Crystal & Space group & System & Theory & Hole weighted mobility μ$_{w}$ (mobility × DOS mass^(3/2)) [cm² V⁻¹ s⁻¹] & Hole transport relaxation time τ$_{h}$ [fs] & abs(S) at n$_{h}$ = 10¹⁸ cm⁻³ (same model) [μV/K] & HSE06 valence-band density-of-states mass [m_0] \\
\hline
MgCdSi$_{2}$As$_{2}$P$_{2}$ & P1 & carriers: holes & PBEsol, with HSE06's band energies & 92 & 75 & 360 & 0.47 \\